Computed values

## As2O3 (R3m)
rev-vdW-DF2 results
remark: doubtful: it relaxed to a cell whose proportions differ from the given one's by over 8%
calculated minimum direct band gap: 2.612 eV
experimental value: As2O3 (monoclinic, P21/c): band gap = 4.0 eV

## Al6N5P (P31m), (0001) in-plane biaxial strain of +2.4%, no out-of-plane cell relaxation
DD-PBE0 results
calculated minimum direct band gap: 4.281 eV

## ordered Rb0.5K0.5LiS (P4mm)
DFT-r2SCAN results
calculated minimum direct band gap: 3.589 eV

## B3 MgSe, +2.4% (111) biaxial strain
DFT-HSE06 results
calculated minimum direct band gap: 3.329 eV
experimental value: unstrained MgSe (zinc blende, F-43m): band gap = 4.05 eV (300 K)